Calculated properties

Al2S4Zn (space group No. 227)
functional: r2SCAN
high-frequency dielectric constant ε∞ (r2SCAN): 5.80

As2In2ORb2 (space group No. 12)
functional: r2SCAN
high-frequency dielectric constant ε∞ (r2SCAN): 6.47

BiSiTe3 (space group No. 162)
functional: r2SCAN
high-frequency dielectric constant ε∞ (r2SCAN): 15.06

AuInTe2 (space group No. 15)
functional: r2SCAN
high-frequency dielectric constant ε∞ (r2SCAN): 9.84

phenakite-type BeN4P2
functional: r2SCAN
high-frequency dielectric constant ε∞ (r2SCAN): 4.20

ordered SrSe0.25S0.75 (space group No. 12)
functional: r2SCAN
high-frequency dielectric constant ε∞ (r2SCAN): 4.38

AlCuHg2S4 (space group No. 82)
functional: r2SCAN
high-frequency dielectric constant ε∞ (r2SCAN): 8.45

AsMgPSi (space group No. 24)
functional: r2SCAN
high-frequency dielectric constant ε∞ (r2SCAN): 8.19

CsTe4 (space group No. 14)
functional: r2SCAN
high-frequency dielectric constant ε∞ (r2SCAN): 11.30

GeInSe3 (space group No. 162)
functional: r2SCAN
high-frequency dielectric constant ε∞ (r2SCAN): 7.65

CaCo2O4 (space group Pnma)
functional: r2SCAN
high-frequency dielectric constant ε∞ (r2SCAN): 7.50

defect chalcopyrite Ga2HgTe4
functional: r2SCAN
high-frequency dielectric constant ε∞ (r2SCAN): 10.01